Simulation summary

Formula; Symmetry; System; expt.; Functional; Remark; Result
rock-salt RbCl; No. 225; -; a = 6.58 Å, density = 2.76 g/cm³ (cubic, 298 K); DFT (r2SCAN); -; "lattice constant a 6.611 Å; density 2.780 g/cm³; mean distance to the nearest neighbour 3.305 Å; shortest distance from Cl to its first shell of neighbours 3.305 Å; longest distance from Cl to its first shell of neighbours 3.305 Å"
PtCu3Al8; No. 21; -; -; PET-OMAD-S (machine-learned potential); -; bulk modulus 110 GPa
LiMnO2; No. 2; ε_biax = -3% in the (001) plane; -; DFT (PBE); -; "longest distance from Li to its first shell of neighbours 2.255 Å; strain normal to the (001) plane 1.446 %"
LaYSc2O6; No. 123; -; -; RPBE; doubtful: it includes the strain energy of another functional's geometry; energy of formation -3.14 eV per atom
Na6GeTe; No. 187; -; -; PET-OMat-S (machine-learned potential); -; energy of formation -0.35 eV per atom
BaMnAu2; No. 123; -; -; SevenNet-0 (machine-learned potential); -; "elastic constant C44 8.42 GPa; Poisson's ratio (Hill average) 0.400; longitudinal speed of sound in a polycrystal 2.557 km/s; transverse speed of sound in a polycrystal 1.043 km/s; elastic Debye temperature 121.0 K"
LiMoN2; No. 166; -; -; DFT (PBEsol); -; "density of states within about 0.2 eV of the Fermi level 0.506 states/eV per atom; mean Fermi velocity 3.712 10⁵ m/s"
ordered MoS0.25Se1.75; No. 156; ε_biax = -1.6% in the (0001) plane; -; SevenNet-l3i5+D3(BJ) (machine-learned potential); -; "energy relative to the unstrained cell 6.802 meV/atom; mean in-plane stress, positive in tension -3.563 GPa"
ordered Sn0.2Si0.8C; No. 44; -; -; GFN1-xTB (tight binding); -; bulk modulus 195 GPa
In6AsSb5; No. 8; -; -; DFT (PBEsol); -; volume 33.5 Å³ per atom
In4GaN3As2; No. 160; -; -; DFT (PBE); -; calculated band gap 0.00 eV
HfGe5N8; No. 166; -; -; DFT (r2SCAN); -; calculated band gap 1.55 eV
MgSnZn2O4; No. 12; -; -; DFT (PBE); -; volume 12.2 Å³ per atom
ordered Cd0.125Zn0.875S; No. 156; sheared by +1.8% between the [0001] and [1-100] axes; -; DFT (PBEsol); -; calculated band gap 1.42 eV
Mg5ZnO6; No. 12; -; -; DFT (PBE); -; "shortest distance from Mg to its first shell of neighbours 2.105 Å; longest distance from Mg to its first shell of neighbours 2.134 Å"
NbTiSi2; No. 47; -; -; DFT (PBE); -; "density of states within about 0.2 eV of the Fermi level 0.604 states/eV per atom; mean Fermi velocity 4.496 10⁵ m/s; shear modulus (Hill average) 63.59 GPa; Young's modulus (Hill average) 166.7 GPa; Poisson's ratio (Hill average) 0.311; longitudinal speed of sound in a polycrystal 6.583 km/s"
MnBr2; No. 12; at 1.5 gigapascals; -; rev-vdW-DF2; -; net moment 0.00 μB per atom
Si4Ge3C; No. 215; ε_biax = +3% in the (001) plane; -; GFN1-xTB (tight binding); -; calculated band gap 0.00 eV
BaIn2; No. 129; -; -; DFT (PBEsol); without LO-TO splitting; top optical phonon 129 cm⁻¹
SrMg2CO; No. 156; -2.4% biaxial strain parallel to (10-10), zero out-of-plane strain; -; SevenNet-0 (machine-learned potential); -; lowest optical phonon at the zone centre (negative if imaginary) 142.1 cm⁻¹
P; -; two-dimensional crystal, ε = +1.6% along the shortest lattice translation, zero transverse strain; -; PET-OMat-S (machine-learned potential); -; lowest optical phonon at the zone centre (negative if imaginary) 129.1 cm⁻¹
Rb2SrSnBr6; No. 14; -; -; DFT (PBE); -; energy of formation -1.70 eV per atom
Cu2CoZr2F14; No. 12; -; -; DFT (r2SCAN); -; calculated gap between filled and empty bands at the mesh's k-points, which can be wider than the band gap (0 if under 0.1 eV) 0.00 eV
ZnGeO2; No. 36; -; -; DFT (PBE); -; volume 12.3 Å³ per atom
ordered Sc0.5Al0.5N; No. 123; -; -; DFT (r2SCAN); -; volume 10.0 Å³ per atom
V4CN3; No. 221; -2.4% uniaxial deformation along [001]; -; PET-OMat-S (machine-learned potential); -; volume 8.7 Å³ per atom
WPtS2Se2; No. 44; -; -; DFT (PBEsol); -; calculated band gap 0.00 eV
Sr2MnFeO6; P4/mmm; +2.25% shear strain between [110] and [001]; -; r2SCAN+rVV10; -; "density of states within about 0.2 eV of the Fermi level 0.091 states/eV per atom; spin polarisation near the Fermi level 64.11 %; largest spin moment on one atom 3.278 μB"
AgGaVO4; No. 74; -; -; DFT (r2SCAN); -; largest spin moment on one atom 1.140 μB
příbramite (CuSbSe2); No. 62; ε_biax = -1.5% in the (001) plane; -; DFT (r2SCAN); -; "lattice constant a 6.297 Å; lattice constant b 3.933 Å; lattice constant c 15.26 Å; density 6.033 g/cm³; mean distance to the nearest neighbour 2.440 Å; shortest distance from Cu to its first shell of neighbours 2.382 Å"
K3LiCr2O8; P-3m1; -; -; DFT (PBE); -; calculated band gap 2.83 eV
NaNbO3; No. 160; +1.6% uniaxial deformation along [0001]; -; MACE-MPA-0+D3(BJ) (machine-learned potential); -; "energy relative to the unstrained cell 1.508 meV/atom; uniaxial stress, positive in tension 2.354 GPa"